formula, space group, system, theory, surface energy [J m-2]
(10-12) Pb3Zr5O surface, "P63/mcm, No. 193", -, PBEsol, 1.32
K2Cu2ThS4, C2/m, (20-1) surface, r2SCAN, 0.34